diamond cubic Si in Fd-3m, Se on Si's site next to interstitial H, charge +1, C3v symmetry, local vibrational mode: the highest of 2, mainly a stretch of Si-H
functional: PBEsol at r2SCAN's lattice
harmonic vibrational frequency (64-site supercell, single k-point): 1770 cm⁻¹

a-In–Ga–Zn–O with cation ratio In:Ga:Zn = 10:1:1, In atom (bonded to 5 O at 2.08 to 2.20 Å), undefected host, quenched structure no. 2
functional: r2SCAN with semicore states
remark: such values missed their lab check, which had only other elements; a learned potential made the glass
¹¹⁵In NMR quadrupolar coupling parameter C_Q: 190 MHz

otherwise clean Ge(001) surface in its 2×1 reconstruction under +1.5% in-plane strain, reaction Cl* + H* → HCl(g) (recombinative desorption) at the two atoms of one dimer (Ge-Cl and Ge-H), surface cell area 2.64 nm²
functional: RPBE//r2SCAN+rVV10
remark: not checked against measurements
reaction energy including product desorption: 1.29 eV
reaction energy to the adsorbed products, before desorption: 1.35 eV
ΔE_des of the gaseous product: -0.05 eV

the reaction SiCH3* + H* → CH4* + Si* on Mo(110)
functional: harmonic transition-state theory on rev-vdW-DF2
remark: this method missed its lab check on barriers; only an estimate, as no saddle converged
log10 k_fwd (s⁻¹ per site, unit coverages) at 200 °C: -3.5
log10 k_fwd (s⁻¹ per site, unit coverages) at 300 °C: -0.8
log10 k_fwd (s⁻¹ per site, unit coverages) at 400 °C: 1.1
base-10 logarithm of the per-site reverse rate constant in s⁻¹ at 300 °C and unit coverages: 4.3

2H-WSe2 in P63/mmc, copper-on-tungsten substitution (Cu_W)
functional: DD-RSH-CAM
remark: less sure for a partly filled d or f shell; this method missed its lab check
ε(0/1-) − Ev: 0.52 eV
Ec − ε(0/1-): 0.98 eV
ε(1-/2-) − Ev: 1.12 eV
Ec − ε(1-/2-): 0.39 eV

loss of one H atom from adsorbed AlH(CH3)2 to the Al/Rh-terminated RhAl(110) surface, leaving Al(CH3)2* and H*
functional: RPBE//rev-vdW-DF2
remark: this method puts whole depositions too far uphill; a bond is so stretched that an adsorbate may be little more than its pieces
reaction energy with each species adsorbed separately: 0.13 eV

polar orthorhombic HfO2 with Ti substituting for 6.25% of the cations, biaxially strained (-1%) (111) film, single Hf30Ti2O64 SQS, coherent polarization reversal by exchange of the polar and nonpolar spacer layers
functional: r2SCAN+rVV10
remark: not checked against measurements
polarization switching barrier: 78.1 meV per formula unit
energy difference between the reversed and initial states at fixed dopant positions: 0.0 meV per formula unit
ferroelectric polarization Ps along c, half of the total reversal 2P_s: 56.8 μC/cm2
out-of-plane spontaneous polarisation: 33.5 μC/cm2

wurtzite GaN in P63mc, Bi on Ga's site, neutral, 1e20 defects/cm³, averaged over directions
functional: PBEsol (partly with r2SCAN force constants) + T-matrix and Boltzmann transport
remark: the same calculation in r2SCAN missed its lab check
κL (300 K, defect mass perturbation only): 101 W/mK
phonon thermal conductivity at room temperature with defect-induced force-constant changes but no mass difference: 102 W/mK

gas-phase dissociation InMe2(OH) → InMe(OH) + CH3
functional: ωB97M-V//ωB97X-D3(BJ)
remark: not checked against measurements
bond cleavage energy at 0 K: 2.67 eV

free-standing (001) slab of tetragonal (P42/nmc) HfO2 with 6 cation layers, top and bottom surfaces each with 2 HCl added per 25 Å², Miller indices of the 3.6 × 3.6 × 5.2 Å cell
functional: r2SCAN+rVV10
remark: not checked against measurements
effective coordination number in cation layer 1 from the surface, averaged over both faces: 6.3
effective coordination number in cation layer 2 from the surface, averaged over both faces: 6.7
effective coordination number in cation layer 3 from the surface, averaged over both faces: 6.7

Co(0001) with Pb in a quarter of its top layer
functional: r2SCAN+rVV10
remark: the added element's arrangement is assumed
E_vac − EF: 4.12 eV

zinc blende BP, silicon in an interstitial position (Si_i)
functional: G₀W₀@r2SCAN + r2SCAN relaxation energies
remark: a lower state may be missing; an unsure finite-size correction; not converged with the cell's size; not checked against measurements
ε(2+/0) − Ev: 0.89 eV

O interstitial in amorphous In-Ga-Zn-O (In:Ga:Zn = 2:1:1), at a site where it rests at charge 0 as a peroxide ion, with O bonded to In at 2.25 Å, In at 2.34 Å, and O bonded to In at 2.23 Å, In at 2.29 Å, In at 2.30 Å, Fermi level at the conduction band minimum, against ½O2
functional: DFT-HSE06
remark: a learned potential made the glass; not checked against measurements, and a related check on crystals missed; one site in one model
charged-state formation energy (q = 0): 0.81 eV
charged-state formation energy (q = -2): -0.60 eV

a-In–Ga–Zn–O with cation ratio In:Ga:Zn = 2:3:1, O atom (bonded to 1 In and 2 Ga; 2.93 Å from the defect) at interstitial H (charge -1; as H on metal; nearest metals In at 1.8 Å, Ga at 1.8 Å, Zn at 2.8 Å, Ga at 3.0 Å and In at 3.1 Å)
functional: DFT-r2SCAN
remark: not checked against measurements; a learned potential made the glass; usually not the lowest form at this charge; without the cell's charged background, about 0.2 eV higher per unit of positive charge; with the core hole its sign may differ
O 1s XPS binding energy shift (initial-state approximation) referenced to the mean of all O sites in the defect-free film: -0.07 eV
initial-state ΔBE(O 1s) vs. the same atom without the defect: -0.12 eV

Si-doped In2O3 (Ia-3, 9.5×10²⁰ cm⁻³, 3.12% of In sites substituted), uncharged dopants in a regular array, each next to 6 oxygen atoms, r2SCAN lattice as before doping, point symmetry -3 at the dopant, SOC ignored
functional: LAK on r2SCAN geometries
remark: not checked against measurements; another form is close in energy, and other methods may prefer it
Fermi level position with respect to the conduction band edge (EF − Ec): 1.164 eV

indium phosphide InP in F-43m, [100] compression with full transverse and shear relaxation
functional: DFT-r2SCAN
d(In–P) of the most stretched bond at compressive strain εc = 0%: 2.558 Å
d(In–P) of the most stretched bond at compressive strain εc = 0.8%: 2.555 Å
d(In–P) of the most stretched bond at compressive strain εc = 2%: 2.553 Å
d(In–P) of the most stretched bond at compressive strain εc = 4%: 2.549 Å
d(In–P) of the most stretched bond at compressive strain εc = 6%: 2.547 Å
d(In–P) of the most stretched bond at compressive strain εc = 8%: 2.545 Å

gaseous CCl2BrI, name: bromodichloroiodomethane
functional: binary-encounter-Bethe (BEB) theory on Hartree-Fock orbitals with an ωB97M-V threshold
remark: not checked against measurements
maximum total electron ionization cross section σ_max: 16.3 Å²
incident electron energy at maximum ionization cross section: 66 eV

pristine TiN(100), WF6 adsorbed on a full inhibitor layer of bis(dimethylamino)dimethylsilane (bound by SiMe2(NMe2)2 → SiC4H12N* + C2H6N*; 1.1 per nm²), 1.78 nm² surface unit cell
functional: transition-state theory on rev-vdW-DF2//r2SCAN+rVV10
remark: not checked against measurements; with estimated vibrations
kB T² d ln k_des/dT for molecular desorption at 400 °C: 2.61 eV
log10 of the rate coefficient for molecular desorption in s⁻¹ at 250 °C: -7.3
log10 of the rate coefficient for molecular desorption in s⁻¹ at 400 °C: -1.7
log10 of the rate coefficient for molecular desorption in s⁻¹ at 550 °C: 1.9

O-on-N defect in suspended monolayer β-ZrNCl
functional: rev-vdW-DF2
remark: a shallow level, mostly set by the cell's size; depends on the cell's size; such values missed their lab check
ε(1+/0) − Ev: 1.59 eV
Ec − ε(1+/0): 0.33 eV
vacuum-aligned ε(+1/0): -5.29 eV

Al in Fm-3m, Cu_Al-B_i pair, pair at 2.11 Å in a cell of 108 lattice sites, no bridging host atoms, 5 Al in the first shell of B
functional: DFT-r2SCAN
remark: not checked against measurements; may not be converged with the k-mesh
pair binding energy (positive when binding is favorable): 0.033 eV

bond scission in CH3CH* yielding CH2CH* + H* on hexagonal MoSi2(10-11) terminated by Si atoms
functional: harmonic transition-state theory on rev-vdW-DF2
remark: this method missed its lab check on barriers
base-10 logarithm of the forward reaction rate constant in s⁻¹ at 200 °C: 4.7
base-10 logarithm of the forward reaction rate constant in s⁻¹ at 300 °C: 6.0
base-10 logarithm of the forward reaction rate constant in s⁻¹ at 400 °C: 7.0
base-10 logarithm of the per-site reverse rate constant in s⁻¹ at 300 °C and unit coverages: 6.1

C2H6 adsorbate on Cu(111)
functional: optB88-vdW//rev-vdW-DF2
remark: the same calculation in rev-vdW-DF2 missed its lab check
chemisorption or physisorption energy (negative if bound): -0.27 eV
formation energy ΔEf with respect to gaseous CH4 and H2: 0.45 eV

zinc blende GaAs in F-43m, silicon-on-gallium substitution (Si_Ga), charge +1, atom: Ga with 4 As at 2.44 to 2.49 Å, 4.0 Å from the defect
functional: PBEsol ΔSCF on r2SCAN geometries
remark: such values missed their lab check, which had only other elements; one k-point can split like atoms by about 0.3 eV
ΔEB(Ga 2p) relative to the perfect crystal: 0.26 eV

SiClF3(ads) → SiF3(ads) + Cl(ads) on Si-terminated IrSi(011) (axes b < a < c)
functional: RPBE//rev-vdW-DF2
transition-state level on the energy profile, with the gas-phase reactant as zero: 1.05 eV